## monoclinic Cu2ZnSiTeSe3 (Cm, monoclinic), (1 1 0) facet, terminated by half a layer of Zn, with Te beneath and, on the other side, terminated by half a layer of Zn, with Se beneath
r2SCAN results
surface energy γ̄ (mean of top and bottom surfaces): 0.41 J/m²
average of the principal surface stresses (mean of both faces, tension positive): 0.4 N/m

## rhombohedral SrMnF6 (R-3m, rhombohedral), (01-12) facet, F-terminated, with 2 F beneath
r2SCAN+U results
energy of occupied surface states above the valence band maximum: 0.44 eV
empty surface state depth below E_C: 0.22 eV
mean tensile surface stress (τ_11 + τ_22)/2: 1.1 N/m

## triclinic Ba4La3F17 (P1, triclinic), antisite Ba on the La sublattice, site at 0.34 0.21 0.91, multiplicity 1, Wyckoff letter a
DD-RSH-CAM results
remark: further charges may be stable
(+/0) charge transition level above the VBM: 0.81 eV
(+/0) charge transition level below the CBM: 10.72 eV
(0/−) charge transition level above the VBM: 3.45 eV
(0/−) charge transition level below the CBM: 8.08 eV

## tetragonal platinum monoboride (I4/mmm, tetragonal), (1 1 2) facet, B-terminated, with 2 Pt beneath
r2SCAN results
γ_surf: 1.7 J/m²